- PbFCl-type barium fluoroiodide: an optimally tuned hybrid (PBE-based) tuned short-range Hartree–Fock exchange fraction 47.1 %, quadratic spread of the Wannier function used to tune the functional 3.02 Å²
- cesium hexafluorobismuthate (R-3, #148): an optimally tuned hybrid (PBE-based) tuned short-range Hartree–Fock exchange fraction 40.7 %, quadratic spread of the Wannier function used to tune the functional 4.61 Å²
- strontium iodate (P-3, #147): an optimally tuned hybrid (PBE-based) tuned short-range Hartree–Fock exchange fraction 26.1 %, quadratic spread of the Wannier function used to tune the functional 1.96 Å²
- bismuth gold bromide BiAuBr6 (C2/c, #15): an optimally tuned hybrid (PBE-based) tuned short-range Hartree–Fock exchange fraction 35.6 %, quadratic spread of the Wannier function used to tune the functional 1.96 Å²
- Li7Ge2O6F3 (Cmc21, #36): an optimally tuned hybrid (PBE-based) tuned short-range Hartree–Fock exchange fraction 30.5 %, quadratic spread of the Wannier function used to tune the functional 0.87 Å²
- KLi2NbO4 (I-42m): an optimally tuned hybrid (PBE-based) tuned short-range Hartree–Fock exchange fraction 26.3 %, quadratic spread of the Wannier function used to tune the functional 1.19 Å²
- AlTaP2N6 (C2/c, #15): an optimally tuned hybrid (PBE-based) tuned short-range Hartree–Fock exchange fraction 21.5 %, quadratic spread of the Wannier function used to tune the functional 1.53 Å²
- potassium tetrafluoroiodate (I4/mcm, #140): an optimally tuned hybrid (PBE-based) tuned short-range Hartree–Fock exchange fraction 64.2 %, quadratic spread of the Wannier function used to tune the functional 2.95 Å²
- lead zinc tungstate (Pmn21, #31): an optimally tuned hybrid (PBE-based) tuned short-range Hartree–Fock exchange fraction 19.6 %, quadratic spread of the Wannier function used to tune the functional 1.53 Å²
- Rb2CdBr2F2 (I4/mmm, #139): an optimally tuned hybrid (PBE-based) tuned short-range Hartree–Fock exchange fraction 49.3 %, quadratic spread of the Wannier function used to tune the functional 1.98 Å²
- YCuOSe (R-3m, #166): an optimally tuned hybrid (PBE-based) tuned short-range Hartree–Fock exchange fraction 25.9 %, quadratic spread of the Wannier function used to tune the functional 2.96 Å²
- cesium indium gallium bromide Cs2InGaBr6 (Fm-3m, #225): an optimally tuned hybrid (PBE-based) tuned short-range Hartree–Fock exchange fraction 44.8 %, quadratic spread of the Wannier function used to tune the functional 1.88 Å²
- Cs2TeSe4 (Cmcm): an optimally tuned hybrid (PBE-based) tuned short-range Hartree–Fock exchange fraction 28.0 %, quadratic spread of the Wannier function used to tune the functional 2.69 Å²
- thallium(I) iodide (Cmcm, #63): an optimally tuned hybrid (PBE-based) tuned short-range Hartree–Fock exchange fraction 36.2 %, quadratic spread of the Wannier function used to tune the functional 4.88 Å²
- SrAlSiN3 (P21, #4): an optimally tuned hybrid (PBE-based) tuned short-range Hartree–Fock exchange fraction 24.9 %, quadratic spread of the Wannier function used to tune the functional 1.71 Å²
- sodium thallium sulfide Na5TlS4 (Pmn21, #31): an optimally tuned hybrid (PBE-based) tuned short-range Hartree–Fock exchange fraction 32.0 %, quadratic spread of the Wannier function used to tune the functional 2.06 Å²